First-principles data

GGA-PBEsol gives Ba2V3O9 in P2_1, no. 4 (+1.5% uniaxial deformation along [001]) a largest spin moment on one atom of 0.715 μB, an energy relative to the unstrained cell of 0.926 meV/atom and a uniaxial stress, positive in tension of 1.410 GPa.